First-principles data

MgCd₂SbClI₂ [Pm] was studied in DFT-r2SCAN, where its formation energy equals -0.86 eV per atom.